With r²SCAN+U, we obtain for Ba2CoSbO6 [C2/m] a theoretical smallest direct gap of 1.40 eV.
With HSE06, we obtain for Li4MoTc2O12 [Pnma] a theoretical smallest direct gap of 3.54 eV.
Calculations on Br4PbSr [P-1] with HSE06 yield a theoretical smallest direct gap of 4.60 eV.
Calculations on AgCl7Ta [P-1] with r²SCAN+rVV10 yield a theoretical smallest direct gap of 2.34 eV.
Calculations on 24R-SiC [R3m] with PBE yield a theoretical smallest direct gap of 2.83 eV. Experimentally, SiC (3C, F-43m) has a smallest direct gap of 6.0 eV (298 K).
Calculations on AlAs2B [I-42d] with HSE06 yield a theoretical smallest direct gap of 1.43 eV, a volumetric mass density of 4.37 g cm⁻³ and an E_hull (compound itself excluded from the hull) of 150 meV/atom.
With HSEsol, we obtain for As2CaInK [I-4m2] a theoretical smallest direct gap of 1.11 eV, a volumetric mass density of 3.86 g cm⁻³ and an E_hull (compound itself excluded from the hull) of 101 meV/atom.
Calculations on LuO4Ta [P21212] with HSE06 yield a theoretical smallest direct gap of 4.87 eV, a volumetric mass density of 9.25 g cm⁻³ and an E_hull (compound itself excluded from the hull) of 87 meV/atom. Experimentally, LuO4Ta (phase not stated) has a density of 9.75 g/cm³.